DFT results

At the r2SCAN ΔSCF level, an O atom (neighbours Zn at 1.99 Å (which has 4 O), In at 2.15 Å (4 O), In at 2.18 Å (5 O), In at 2.34 Å (6 O); 1.94 Å from the defect) at an O vacancy (charge +2; the missing O was bonded to 2 In and 2 Zn; nearest metals Zn at 2.0 Å, In at 2.2 Å, In at 2.5 Å, Zn at 2.6 Å and Ga at 3.1 Å) in InGaZnO4 with an amorphous structure (remark: not checked against measurements; a learned potential made the glass; includes a lasting rearrangement of the glass; without the cell's charged background, about 0.2 eV higher per unit of positive charge) shows an O 1s core-level binding energy shift relative to the O average in the defect-free film of 0.32 eV.